Relaxed structures from a DFT study of a Ge vacancy near the interface of SiO2 on relaxed Si0.25Ge0.75(001)

They can include metastable forms and reference structures, such as a clean host or a free molecule. Learned potentials proposed many of the starting structures, and made any amorphous part.

A periodic cell (Ge69H4O72Si66), relaxed in HSE06:
211
Lattice="11.2212 0 0 0 11.2212 0 0.0683 0.5976 30.4881" pbc="T T T"
H 2.7 8.439 0.023
O 10.718 5.398 0.244
O 11.169 0.333 0.375
O 5.36 9.281 0.425
O 3.639 11.179 0.429
Ge 6.745 1.162 0.505
Ge 1.677 7.488 0.645
Si 4.807 4.834 0.736
Si 6.697 6.38 0.767
Si 0.974 1.508 0.869
Si 10.12 10.408 0.891
Si 9.657 4.415 0.998
Si 5.855 8.374 1.7
Si 2.837 0.456 1.8
Ge 5.739 2.945 1.893
Ge 2.898 5.79 1.918
Ge 8.358 0.161 2.101
Ge 0.157 8.813 2.171
Ge 11.002 2.87 2.34
Ge 8.357 5.789 2.349
Ge 4.25 1.656 3.311
Ge 4.293 7.262 3.28
Ge 7.009 9.783 3.305
Ge 1.454 4.368 3.363
Ge 9.884 7.319 3.465
Ge 1.717 10.27 3.504
Ge 7.072 4.176 3.557
Ge 9.691 1.318 3.836
Si 2.88 3.001 4.741
Ge 5.596 11.31 4.679
Ge 5.597 5.744 4.781
Ge 0.042 5.792 4.779
Si 2.956 8.645 4.785
Si 8.44 8.625 4.821
Si 8.416 2.91 5.047
Ge 1.485 1.301 5.747
Ge 9.825 10.275 5.89
Ge 7.09 7.141 6.135
Ge 1.436 7.295 6.113
Ge 6.916 1.527 6.23
Si 9.888 4.348 6.176
Si 4.155 4.407 6.15
Si 4.301 9.948 6.178
Ge 0.077 2.794 7.349
Si 11.23 8.767 7.381
Ge 2.787 5.813 7.531
Ge 5.672 8.554 7.542
Ge 2.854 11.358 7.467
Ge 8.405 0.15 7.568
Ge 5.536 3.021 7.556
Ge 8.507 5.756 7.556
Ge 9.848 1.579 8.923
Ge 1.422 4.273 8.861
Ge 9.874 7.312 8.857
Ge 1.427 9.971 8.907
Ge 4.17 1.591 8.969
Ge 7.061 4.354 8.959
Ge 4.213 7.194 8.955
Ge 7.046 9.944 8.988
Si 8.486 2.982 10.329
Ge 11.215 5.744 10.25
Si 2.833 8.593 10.333
Si 8.458 8.595 10.346
Si 2.817 2.997 10.354
Ge 5.61 5.76 10.351
Ge 5.615 11.381 10.357
Ge 11.243 11.376 10.353
Ge 7.089 1.598 11.726
Si 4.207 4.361 11.718
Si 9.821 4.369 11.7
Ge 1.448 7.126 11.674
Ge 7.037 7.195 11.727
Si 4.214 9.969 11.708
Si 9.819 9.963 11.694
Ge 1.448 1.609 11.756
Ge 11.183 8.522 13.025
Ge 5.658 3.048 13.104
Ge 8.425 5.734 13.101
Ge 5.579 8.585 13.142
Ge 2.897 11.388 13.118
Ge 8.484 11.363 13.13
Ge 11.23 3.033 13.153
Ge 2.825 5.714 13.152
Ge 1.389 9.936 14.373
Ge 4.345 1.606 14.536
Ge 9.831 7.101 14.519
Ge 7.085 9.93 14.54
Ge 9.835 1.609 14.576
Ge 6.999 4.455 14.63
Ge 4.134 7.189 14.593
Ge 1.44 4.35 14.679
Si 8.425 3.014 15.942
Si 8.507 8.541 15.905
Si 2.652 8.589 15.891
Ge 0.083 11.347 15.889
Si 2.88 2.875 15.988
Ge 5.766 11.379 15.968
Ge 11.235 5.827 16.097
Ge 5.572 5.917 16.093
Ge 3.772 10.373 16.982
Si 2.044 0.863 17.066
Si 10.309 9.535 17.087
Si 0.819 7.839 17.246
Si 7.225 1.565 17.328
Si 4.268 4.288 17.325
Ge 9.908 4.197 17.436
Si 7.064 7.384 17.399
H 10.928 3.148 17.907
O 8.416 0.943 18.306
O 7.765 6.269 18.34
O 6.492 8.522 18.45
Si 5.532 2.665 18.504
O 3.321 5.075 18.453
H 3.966 10.017 18.454
O 9.902 9.993 18.62
O 1.855 0.815 18.725
O 4.363 1.579 18.904
O 0.993 7.689 18.897
Si 8.879 5.469 19.189
Si 9.005 11.103 19.378
O 0.915 5.191 19.585
Si 2.936 1.573 19.665
Si 2.411 4.617 19.711
O 2.316 3.038 19.807
O 9.947 6.55 19.772
O 6.127 3.196 19.912
Si 6.652 9.151 19.936
Si 0.327 6.653 19.95
O 7.702 10.371 20.005
O 9.935 0.609 20.511
O 8.126 4.785 20.457
O 5.205 9.68 20.468
Si 6.679 4.264 20.966
O 7.154 8.026 21.003
O 3.195 0.985 21.13
O 3.003 5.122 21.113
O 5.595 5.458 21.064
O 3.949 7.52 21.268
O 0.681 7.033 21.474
Si 4.213 5.987 21.696
Si 4.411 9 21.716
Si 10.565 11.482 21.976
O 3.127 9.848 22.182
O 10.114 9.96 22.225
O 0.959 11.503 22.163
Si 2.564 11.367 22.345
O 6.833 3.492 22.363
Si 6.937 8.031 22.61
O 5.523 8.795 22.901
O 9.929 1.239 23.092
Si 0.481 6.798 23.056
O 6.94 6.52 23.165
O 4.182 5.828 23.302
O 11.033 5.37 23.415
O 8.115 8.783 23.373
Si 9.673 9.106 23.506
O 10.65 7.857 23.629
O 3.1 0.676 23.777
O 1.882 6.95 23.838
Si 6.561 3.068 23.891
O 5.209 2.213 24.057
O 7.742 2.076 24.347
Si 9.339 1.923 24.432
Si 3.192 6.284 24.501
O 9.976 3.375 24.596
Si 10.169 4.953 24.72
Si 7.178 5.924 24.653
O 6.514 4.445 24.758
O 8.767 5.748 24.844
Si 4.087 1.375 24.858
O 9.793 9.911 24.862
O 2.826 4.992 25.383
O 3.933 7.371 25.435
O 3.215 2.427 25.71
O 6.537 6.996 25.698
O 9.676 1.078 25.769
O 4.743 11.55 25.922
O 10.995 5.277 26.065
Si 10.219 10.816 26.081
O 0.612 10.836 26.214
Si 3.25 3.856 26.44
Si 5.194 7.584 26.429
O 5.204 9.147 26.867
O 4.689 4.167 27.103
Si 4.512 10.581 27.215
O 9.603 10.164 27.431
O 2.911 10.455 27.429
Si 1.427 11.033 27.599
O 2.231 3.816 27.667
Si 10.77 5.138 27.651
O 5.036 6.697 27.772
O 1.338 1.371 27.977
O 9.262 5.611 28.023
O 10.971 3.593 28.137
Si 5.27 5.159 28.232
O 6.832 4.754 28.381
O 0.614 6.129 28.382
Si 1.185 2.895 28.457
O 5.085 11.178 28.631
O 0.657 10.163 28.732
Si 10.32 9.689 28.8
Si 8.097 5.427 29.121
O 10.332 8.107 29.091
O 4.539 5 29.664
Si 0.208 7.042 29.67
H 7.56 2.26 29.76
O 7.545 6.822 29.779
O 1.491 2.956 30.036
O 9.532 10.39 30.016
O 8.697 4.473 30.308
Si 5.144 11.342 30.268

A periodic cell (Ge69H4O72Si66), relaxed in HSE06:
211
Lattice="11.2212 0 0 0 11.2212 0 0.0683 0.5976 30.4881" pbc="T T T"
H 2.697 8.433 0.021
O 10.723 5.381 0.258
O 11.164 0.328 0.37
O 5.355 9.287 0.425
O 3.636 11.186 0.427
Ge 6.743 1.166 0.507
Ge 1.675 7.484 0.649
Si 4.805 4.838 0.736
Si 6.695 6.383 0.765
Si 0.961 1.506 0.875
Si 10.114 10.406 0.89
Si 9.653 4.409 1.016
Si 5.85 8.373 1.695
Si 2.833 0.465 1.796
Ge 5.739 2.952 1.892
Ge 2.894 5.787 1.921
Ge 8.353 0.161 2.101
Ge 0.156 8.817 2.172
Ge 10.982 2.84 2.367
Ge 8.355 5.802 2.352
Ge 4.247 1.664 3.308
Ge 4.297 7.26 3.274
Ge 6.997 9.786 3.298
Ge 1.443 4.358 3.357
Ge 9.883 7.333 3.472
Ge 1.722 10.273 3.5
Ge 7.075 4.182 3.557
Ge 9.68 1.254 3.889
Ge 5.589 0.096 4.675
Si 2.878 3.009 4.741
Ge 0.039 5.788 4.77
Ge 5.604 5.751 4.778
Si 2.966 8.649 4.773
Si 8.441 8.656 4.822
Si 8.415 2.907 5.038
Ge 1.493 1.307 5.752
Si 9.749 10.312 5.865
Si 4.155 4.42 6.149
Ge 7.094 7.155 6.135
Ge 1.446 7.291 6.081
Ge 6.902 1.543 6.225
Si 9.884 4.348 6.17
Si 4.3 9.952 6.177
Ge 0.077 2.8 7.347
Ge 11.2 8.822 7.333
Ge 2.864 0.151 7.467
Ge 8.4 0.159 7.542
Ge 2.783 5.824 7.526
Ge 5.671 8.56 7.541
Ge 5.529 3.033 7.558
Ge 8.502 5.755 7.55
Ge 9.846 1.581 8.912
Ge 1.42 4.283 8.858
Ge 9.849 7.308 8.863
Ge 1.441 10.006 8.918
Ge 4.172 1.603 8.972
Ge 7.056 4.361 8.958
Ge 4.209 7.202 8.953
Ge 7.049 9.952 8.979
Ge 11.211 5.753 10.247
Si 8.483 2.985 10.322
Ge 5.606 5.768 10.35
Si 2.83 8.602 10.332
Si 8.448 8.602 10.35
Si 2.814 3.007 10.354
Ge 5.618 11.39 10.352
Ge 11.24 11.391 10.358
Ge 7.089 1.605 11.725
Si 4.204 4.369 11.718
Si 9.818 4.374 11.695
Ge 1.445 7.135 11.673
Ge 7.028 7.203 11.73
Si 4.215 9.978 11.706
Si 9.816 9.97 11.693
Ge 1.444 1.624 11.76
Ge 11.18 8.529 13.025
Ge 5.656 3.055 13.102
Ge 8.422 5.74 13.098
Ge 5.573 8.594 13.146
Ge 2.895 11.396 13.114
Ge 8.482 11.369 13.13
Ge 11.226 3.044 13.157
Ge 2.821 5.722 13.152
Ge 1.388 9.942 14.371
Ge 4.343 1.613 14.535
Ge 9.828 7.106 14.518
Ge 7.083 9.937 14.54
Ge 9.832 1.616 14.576
Ge 6.997 4.461 14.629
Ge 4.129 7.195 14.595
Ge 1.437 4.36 14.681
Si 8.422 3.02 15.943
Si 8.504 8.546 15.905
Si 2.648 8.595 15.892
Ge 0.081 11.352 15.888
Si 2.877 2.881 15.987
Ge 5.764 11.385 15.968
Ge 11.232 5.834 16.098
Ge 5.569 5.922 16.093
Ge 3.77 10.379 16.981
Si 2.041 0.869 17.065
Si 10.306 9.542 17.087
Si 0.815 7.845 17.249
Si 7.222 1.571 17.33
Si 4.266 4.293 17.324
Ge 9.906 4.202 17.436
Si 7.062 7.388 17.4
H 10.927 3.153 17.906
O 8.413 0.95 18.309
O 7.764 6.273 18.341
Si 5.529 2.669 18.505
O 3.321 5.08 18.454
O 6.49 8.525 18.451
H 3.964 10.023 18.453
O 9.899 10.001 18.62
O 1.853 0.819 18.724
O 4.361 1.582 18.904
O 0.988 7.694 18.9
Si 8.876 5.472 19.19
Si 9.001 11.109 19.381
O 0.914 5.194 19.583
Si 2.934 1.576 19.665
Si 2.41 4.621 19.71
O 2.314 3.042 19.805
O 9.945 6.551 19.776
O 6.121 3.201 19.913
Si 6.649 9.155 19.938
Si 0.325 6.655 19.952
O 7.698 10.376 20.006
O 9.93 0.612 20.516
O 8.121 4.787 20.457
O 5.201 9.681 20.469
Si 6.676 4.267 20.969
O 7.153 8.031 21.006
O 3.191 0.989 21.13
O 3.001 5.124 21.113
O 5.592 5.461 21.07
O 3.945 7.522 21.273
O 0.682 7.029 21.477
Si 4.209 5.989 21.7
Si 4.408 9.003 21.718
Si 10.562 11.483 21.98
O 3.123 9.852 22.183
O 10.116 9.958 22.226
O 0.956 11.508 22.164
Si 2.561 11.37 22.345
O 6.831 3.494 22.365
Si 6.935 8.037 22.614
O 5.52 8.799 22.904
O 9.924 1.236 23.099
Si 0.478 6.793 23.059
O 6.94 6.526 23.167
O 4.176 5.828 23.306
O 11.033 5.363 23.419
O 8.112 8.792 23.376
Si 9.673 9.105 23.506
O 10.64 7.848 23.625
O 3.097 0.68 23.777
O 1.877 6.949 23.845
Si 6.558 3.071 23.893
O 5.207 2.214 24.06
Si 9.335 1.92 24.44
O 7.739 2.083 24.351
Si 3.187 6.284 24.506
O 9.98 3.369 24.609
Si 10.168 4.949 24.725
Si 7.176 5.925 24.654
O 6.506 4.449 24.758
O 8.764 5.741 24.844
Si 4.083 1.376 24.861
O 9.806 9.906 24.863
O 2.823 4.993 25.392
O 3.932 7.371 25.438
O 3.212 2.427 25.714
O 6.537 6.998 25.7
O 9.664 1.07 25.775
O 4.737 11.549 25.923
O 10.992 5.281 26.07
Si 10.218 10.812 26.087
O 0.61 10.845 26.223
Si 3.248 3.855 26.446
Si 5.193 7.584 26.432
O 5.203 9.147 26.87
O 4.689 4.165 27.106
Si 4.51 10.581 27.218
O 9.604 10.148 27.432
O 2.91 10.452 27.436
Si 1.426 11.03 27.61
O 2.232 3.811 27.677
Si 10.767 5.133 27.655
O 5.037 6.695 27.774
O 1.343 1.366 27.996
O 9.26 5.602 28.031
O 10.969 3.585 28.131
Si 5.27 5.157 28.235
O 6.829 4.749 28.39
O 0.61 6.12 28.392
Si 1.182 2.894 28.465
O 5.084 11.183 28.63
O 0.655 10.154 28.736
Si 10.318 9.678 28.805
Si 8.095 5.422 29.129
O 10.33 8.096 29.104
O 4.534 5.001 29.665
Si 0.205 7.03 29.682
H 7.56 2.262 29.762
O 7.546 6.821 29.779
O 1.472 2.967 30.047
O 9.527 10.383 30.017
O 8.693 4.472 30.322
Si 5.142 11.348 30.267

A periodic cell (Ge69H4O72Si66, charge -1, net moment 1 μB), relaxed in HSE06:
211
Lattice="11.2212 0 0 0 11.2212 0 0.0683 0.5976 30.4881" pbc="T T T"
O 10.712 5.36 0.189
O 3.689 0.011 0.353
O 11.171 0.303 0.373
O 5.356 9.268 0.425
Ge 6.804 1.134 0.56
Ge 1.708 7.4 0.566
Si 4.833 4.8 0.759
Si 6.712 6.361 0.775
Si 0.99 1.466 0.878
Si 10.133 10.362 0.878
Si 9.673 4.385 0.988
Si 5.871 8.367 1.702
Si 2.86 0.381 1.756
Ge 5.734 2.904 1.934
Ge 2.924 5.769 1.918
Ge 0.161 8.682 2.044
Ge 8.437 0.151 2.17
Ge 11.036 2.86 2.338
Ge 8.371 5.752 2.346
Ge 4.186 1.635 3.328
Ge 4.327 7.235 3.286
Ge 7.015 9.789 3.313
Ge 1.739 10.087 3.289
Ge 1.466 4.374 3.374
Ge 9.877 7.304 3.454
Ge 7.103 4.137 3.577
Ge 9.84 1.302 3.93
Ge 5.585 0.103 4.673
Si 2.961 8.633 4.747
Si 2.827 2.993 4.796
Ge 5.618 5.717 4.788
Ge 0.036 5.797 4.784
Si 8.438 8.623 4.825
Si 8.473 2.898 5.072
Ge 1.244 1.435 5.776
Ge 9.834 10.27 5.888
Si 4.149 4.407 6.145
Ge 7.055 7.176 6.136
Ge 1.435 7.311 6.105
Ge 6.922 1.537 6.225
Si 9.872 4.402 6.224
Si 4.232 10.007 6.154
Ge 2.754 0.226 7.409
Ge 0.095 2.935 7.446
Si 11.226 8.781 7.384
Ge 2.788 5.836 7.529
Ge 5.628 8.62 7.524
Ge 8.421 0.172 7.565
Ge 5.531 3.031 7.556
Ge 8.469 5.81 7.568
Ge 4.128 1.607 8.947
Ge 9.838 1.638 8.928
Ge 1.412 4.374 8.933
Ge 4.201 7.235 8.949
Ge 9.859 7.346 8.87
Ge 1.417 10.014 8.896
Ge 7.042 4.379 8.964
Ge 7.028 9.988 8.98
Si 8.467 3.012 10.343
Ge 5.592 5.793 10.349
Ge 11.198 5.815 10.297
Si 2.818 8.635 10.331
Si 8.435 8.635 10.345
Ge 5.589 11.42 10.35
Ge 11.223 11.412 10.346
Si 2.814 3.038 10.361
Ge 7.061 1.635 11.732
Si 4.192 4.4 11.729
Si 9.805 4.402 11.711
Ge 1.431 7.192 11.7
Ge 7.021 7.225 11.725
Si 4.201 10.004 11.71
Si 9.797 10.006 11.694
Ge 1.435 1.643 11.751
Ge 11.161 8.578 13.041
Ge 5.64 3.086 13.116
Ge 8.407 5.766 13.107
Ge 5.564 8.614 13.142
Ge 2.879 11.421 13.118
Ge 8.462 11.4 13.133
Ge 11.217 3.061 13.157
Ge 2.807 5.755 13.159
Ge 1.371 9.98 14.386
Ge 4.324 1.639 14.54
Ge 9.815 7.135 14.52
Ge 7.07 9.956 14.54
Ge 9.82 1.639 14.58
Ge 6.984 4.487 14.641
Ge 4.122 7.221 14.602
Ge 1.427 4.38 14.682
Si 8.41 3.041 15.949
Si 2.637 8.621 15.896
Si 8.489 8.567 15.91
Ge 0.065 11.382 15.907
Si 2.863 2.904 16
Ge 5.747 11.405 15.965
Ge 5.557 5.945 16.105
Ge 11.22 5.856 16.096
Ge 3.755 10.404 16.99
Si 2.026 0.893 17.08
Si 10.295 9.556 17.086
Si 0.805 7.863 17.247
Si 7.212 1.581 17.326
Si 4.26 4.309 17.336
Ge 9.896 4.225 17.437
Si 7.053 7.406 17.408
H 10.916 3.18 17.919
O 8.399 0.954 18.311
O 7.757 6.301 18.362
Si 5.525 2.679 18.506
O 3.32 5.086 18.481
O 6.478 8.543 18.464
H 3.953 10.048 18.463
O 9.881 9.997 18.626
O 1.841 0.84 18.743
O 4.352 1.603 18.923
O 0.982 7.709 18.901
Si 8.873 5.49 19.196
Si 8.99 11.113 19.378
O 0.909 5.207 19.599
Si 2.926 1.589 19.681
Si 2.403 4.631 19.732
O 2.306 3.052 19.845
O 9.941 6.565 19.793
O 6.136 3.195 19.916
Si 6.643 9.168 19.948
Si 0.322 6.673 19.955
O 7.69 10.389 20.022
O 9.932 0.612 20.507
O 8.123 4.799 20.466
O 5.197 9.694 20.488
Si 6.683 4.26 20.973
O 7.146 8.041 21.015
O 3.183 0.985 21.142
O 2.99 5.139 21.135
O 5.587 5.443 21.08
O 3.964 7.522 21.291
O 0.687 7.056 21.478
Si 4.214 5.986 21.715
Si 4.412 9.007 21.735
Si 10.556 11.463 21.967
O 3.119 9.845 22.195
O 10.111 9.934 22.197
O 0.948 11.493 22.173
O 6.849 3.48 22.367
Si 2.554 11.364 22.354
Si 6.933 8.039 22.623
O 5.526 8.813 22.921
O 9.9 1.203 23.084
Si 0.485 6.798 23.056
O 6.922 6.524 23.166
O 4.184 5.821 23.32
O 11.03 5.368 23.392
O 8.121 8.774 23.388
Si 9.681 9.102 23.498
O 10.656 7.854 23.641
O 3.092 0.672 23.786
O 1.883 6.938 23.846
Si 6.561 3.053 23.891
O 5.203 2.205 24.047
Si 9.329 1.902 24.423
O 7.729 2.051 24.361
O 9.954 3.364 24.529
Si 3.188 6.27 24.517
Si 7.169 5.914 24.649
Si 10.157 4.936 24.687
O 6.511 4.433 24.754
O 8.761 5.739 24.816
O 9.82 9.94 24.83
Si 4.089 1.365 24.863
O 2.817 4.973 25.388
O 3.928 7.353 25.453
O 3.224 2.416 25.72
O 6.534 6.978 25.702
O 9.703 1.083 25.766
O 4.756 11.537 25.914
O 10.978 5.225 26.037
Si 10.248 10.817 26.071
O 0.641 10.827 26.203
Si 5.195 7.567 26.442
Si 3.248 3.844 26.453
O 5.217 9.134 26.858
O 4.686 4.166 27.107
Si 4.54 10.574 27.219
O 9.626 10.144 27.404
O 2.939 10.453 27.44
Si 10.752 5.094 27.626
Si 1.447 11.018 27.599
O 2.227 3.799 27.676
O 5.041 6.684 27.785
O 1.349 1.354 27.968
O 9.249 5.572 28.001
O 10.965 3.553 28.116
Si 5.274 5.144 28.249
O 0.604 6.092 28.322
O 6.832 4.731 28.377
Si 1.182 2.873 28.464
O 5.149 11.166 28.614
O 0.669 10.144 28.717
Si 10.33 9.67 28.786
Si 8.1 5.399 29.123
O 10.35 8.085 29.059
Si 0.221 6.997 29.622
O 4.55 4.978 29.678
H 7.594 2.263 29.811
O 7.553 6.796 29.775
O 1.478 2.933 30.038
O 9.528 10.386 29.982
O 8.703 4.442 30.3
Si 5.2 11.338 30.26
H 2.767 8.989 30.445

A periodic cell (Ge69H4O72Si66, charge -1, net moment 1 μB), relaxed in HSE06:
211
Lattice="11.2212 0 0 0 11.2212 0 0.0683 0.5976 30.4881" pbc="T T T"
O 10.719 5.334 0.207
O 3.674 0.009 0.351
O 11.162 0.296 0.364
O 5.344 9.27 0.425
Ge 6.785 1.138 0.547
Ge 1.703 7.392 0.577
Si 4.826 4.801 0.758
Si 6.708 6.36 0.772
Si 0.973 1.46 0.884
Si 10.124 10.356 0.873
Si 9.668 4.373 1.009
Si 5.859 8.36 1.695
Si 2.849 0.385 1.755
Ge 5.729 2.908 1.933
Ge 2.915 5.755 1.926
Ge 8.411 0.144 2.143
Ge 0.165 8.692 2.051
Ge 11.009 2.819 2.372
Ge 8.369 5.765 2.35
Ge 4.18 1.638 3.325
Ge 4.325 7.229 3.281
Ge 6.999 9.787 3.3
Ge 1.734 10.105 3.305
Ge 1.452 4.35 3.375
Ge 9.881 7.316 3.458
Ge 7.101 4.143 3.574
Ge 9.78 1.227 3.956
Ge 5.578 0.105 4.668
Si 2.973 8.638 4.734
Si 2.823 2.985 4.805
Ge 5.626 5.726 4.785
Ge 0.033 5.789 4.775
Si 8.446 8.659 4.818
Si 8.464 2.893 5.062
Ge 1.265 1.399 5.789
Si 9.761 10.318 5.857
Si 4.149 4.415 6.141
Ge 7.07 7.188 6.133
Ge 1.451 7.303 6.069
Ge 6.904 1.553 6.22
Si 9.876 4.389 6.216
Si 4.238 10.005 6.157
Ge 11.212 8.844 7.327
Ge 2.788 0.244 7.421
Ge 0.109 2.928 7.435
Ge 8.419 0.188 7.538
Ge 2.79 5.845 7.524
Ge 5.637 8.621 7.521
Ge 5.527 3.044 7.56
Ge 8.475 5.804 7.559
Ge 9.846 1.64 8.916
Ge 1.416 4.376 8.925
Ge 4.205 7.241 8.945
Ge 9.845 7.346 8.867
Ge 1.445 10.051 8.908
Ge 4.145 1.618 8.961
Ge 7.045 4.385 8.961
Ge 7.042 9.994 8.968
Ge 5.609 0.207 10.348
Ge 11.23 0.204 10.349
Si 8.474 3.015 10.334
Ge 5.597 5.799 10.346
Ge 11.207 5.826 10.286
Si 2.825 8.642 10.329
Si 8.437 8.641 10.346
Si 2.819 3.047 10.362
Ge 7.075 1.64 11.732
Si 4.199 4.407 11.729
Si 9.812 4.41 11.702
Ge 1.437 7.198 11.696
Ge 7.022 7.232 11.726
Si 4.213 10.011 11.705
Si 9.806 10.01 11.692
Ge 1.439 1.656 11.755
Ge 11.169 8.583 13.04
Ge 5.648 3.091 13.113
Ge 8.413 5.771 13.102
Ge 5.568 8.62 13.145
Ge 2.887 11.428 13.113
Ge 8.473 11.404 13.133
Ge 11.221 3.074 13.158
Ge 2.813 5.761 13.158
Ge 1.38 9.986 14.384
Ge 4.332 1.644 14.538
Ge 9.821 7.139 14.518
Ge 7.078 9.961 14.539
Ge 9.828 1.645 14.58
Ge 6.992 4.491 14.638
Ge 4.126 7.227 14.603
Ge 1.433 4.388 14.683
Si 8.415 3.045 15.949
Si 2.641 8.626 15.898
Si 8.495 8.57 15.91
Ge 0.072 11.387 15.905
Si 2.869 2.908 15.997
Ge 5.754 11.409 15.963
Ge 5.563 5.948 16.103
Ge 11.224 5.862 16.097
Ge 3.762 10.408 16.989
Si 2.033 0.896 17.077
Si 10.3 9.561 17.086
Si 7.216 1.585 17.326
Si 4.265 4.312 17.333
Si 0.81 7.868 17.25
Ge 9.9 4.228 17.438
Si 7.058 7.407 17.407
H 10.922 3.183 17.917
O 8.401 0.959 18.314
O 7.761 6.301 18.362
Si 5.529 2.683 18.504
O 3.326 5.088 18.48
O 6.481 8.542 18.464
H 3.961 10.055 18.462
O 9.885 10.004 18.625
O 1.846 0.841 18.74
O 4.357 1.605 18.923
O 0.984 7.712 18.905
Si 8.875 5.491 19.198
Si 8.991 11.116 19.379
O 0.913 5.208 19.593
Si 2.93 1.59 19.68
Si 2.406 4.631 19.729
O 2.309 3.053 19.842
O 9.945 6.566 19.794
O 6.141 3.201 19.912
Si 6.644 9.166 19.948
Si 0.326 6.672 19.956
O 7.691 10.389 20.021
O 9.929 0.612 20.513
O 8.124 4.803 20.47
O 5.197 9.69 20.487
Si 6.685 4.262 20.975
O 7.147 8.041 21.017
O 3.186 0.985 21.14
O 2.991 5.139 21.134
O 5.588 5.443 21.085
O 3.963 7.52 21.298
O 0.691 7.045 21.481
Si 4.213 5.983 21.72
Si 4.412 9.006 21.737
Si 10.556 11.46 21.971
O 3.119 9.846 22.196
O 10.117 9.928 22.197
O 0.949 11.495 22.17
O 6.848 3.477 22.366
Si 2.555 11.365 22.353
Si 6.934 8.04 22.625
O 5.527 8.814 22.922
O 9.9 1.195 23.093
Si 0.483 6.785 23.058
O 6.924 6.525 23.168
O 4.179 5.813 23.325
O 11.033 5.354 23.396
O 8.121 8.779 23.389
Si 9.684 9.096 23.496
O 10.646 7.837 23.634
O 3.089 0.673 23.785
Si 6.559 3.05 23.891
O 1.879 6.932 23.853
O 5.201 2.203 24.048
Si 9.325 1.893 24.431
O 7.727 2.049 24.361
O 9.957 3.352 24.544
Si 3.184 6.264 24.523
Si 7.17 5.911 24.649
Si 10.158 4.927 24.693
O 6.509 4.431 24.753
O 8.762 5.73 24.815
O 9.834 9.928 24.829
Si 4.087 1.363 24.864
O 2.812 4.971 25.399
O 3.929 7.347 25.456
O 3.222 2.413 25.722
O 6.536 6.975 25.703
O 9.686 1.067 25.773
O 4.752 11.532 25.913
O 10.976 5.224 26.043
Si 10.246 10.805 26.076
O 0.638 10.835 26.212
Si 5.197 7.563 26.443
Si 3.246 3.839 26.461
O 5.218 9.13 26.858
O 4.686 4.162 27.109
Si 4.536 10.568 27.217
O 9.628 10.117 27.404
O 2.935 10.439 27.436
Si 10.751 5.081 27.631
Si 1.447 11.009 27.608
O 2.232 3.787 27.688
O 5.046 6.68 27.787
O 1.36 1.342 27.994
O 9.248 5.555 28.011
O 10.964 3.536 28.107
Si 5.273 5.14 28.252
O 0.603 6.073 28.336
O 6.83 4.721 28.388
Si 1.181 2.864 28.474
O 5.139 11.164 28.613
O 0.668 10.125 28.718
Si 10.331 9.648 28.789
Si 8.098 5.389 29.133
O 10.349 8.064 29.072
Si 0.219 6.977 29.638
O 4.543 4.977 29.678
H 7.575 2.263 29.797
O 7.553 6.791 29.775
O 9.526 10.369 29.98
O 1.456 2.941 30.052
O 8.696 4.437 30.317
Si 5.185 11.338 30.258
H 2.766 8.971 30.446
